HSE06-D3(BJ)//r²SCAN+rVV10 with a CCSD(T) cluster correction run on (0001)-oriented 4H-SiC in which every outermost silicon atom carries one hydrogen atom, etch step (*C)3Si• + Br2(g) → (*C)3SiBr + Br(g) (the dangling bond taking Br from Br2), lateral cell size: 0.98 nm² (remark: not checked against measurements; on the hexagonally stacked one of this polytype's two terraces) finished: desorption energy E_des of the volatile product = 0.16 eV